Calculations on CRu₃Zr (Pm-3m) with r²SCAN yield a formation energy per atom of -0.37 eV/atom.
Calculations on FeTiTe (F-43m) with GGA-PBEsol yield a formation energy per atom of -0.58 eV/atom.
Calculations on phenakite-type lithium selenate with r²SCAN yield a formation energy per atom of -1.57 eV/atom. Experimentally, it has a formation enthalpy of -1127.7 kJ/mol (single crystal, 298.15 K, solution calorimetry).
Calculations on pyrochlore lutetium pyrogermanate (Fd-3m) with r²SCAN+U yield a formation energy per atom of -2.93 eV/atom.
Calculations on AgO₆TaW (R3) with HSE yield a formation energy per atom of -2.08 eV/atom.
Calculations on Na₂NpSe₃ (C2/m) with r²SCAN+rVV10 yield a formation energy per atom of -1.56 eV/atom.
With r²SCAN+rVV10, we obtain for As₄BaMg₅ (P-3m1) a formation energy per atom of -0.95 eV/atom.
With r²SCAN, we obtain for TbNiGa (Pnma) a formation energy per atom of -0.67 eV/atom.